r²SCAN-D4//ωB97X-D3(BJ) predicts that gas-phase negative ion formation via e⁻ + BHI → BI + H⁻ (remark: not checked against measurements) has a 0 K thermochemical limit for the reaction of 2.50 eV.

RPBE//rev-vdW-DF2 predicts that the reaction CH3CHC* → CH2CHC* + H* on Al/Sc-terminated Al3Sc(111) (remark: not checked against measurements) has a reaction energy for separately adsorbed reactants and products of 0.52 eV.